{"compound": "Al2 As1 P1", "space_group": "R3m", "method": "GFN1-xTB (tight binding)", "remark": "without LO-TO splitting", "highest zone-center phonon frequency [cm⁻¹]": 393}